First-principles data

compound  system  theory  remark  quadrupole coupling C_Q of ¹⁷O [MHz]
amorphous InGaZnO$_4$ (a-InGaZnO$_4$)  O atom (bonded to 2 In and 1 Ga; 2.61 Å from the defect) at interstitial H (charge -1; as H on metal; nearest metals Zn at 1.6 Å, In at 2.1 Å, Zn at 2.8 Å, In at 3.0 Å and Ga at 3.3 Å)  HSE06 on r2SCAN geometries  such values missed their lab check; a learned potential made the glass; usually not the lowest form at this charge  4.98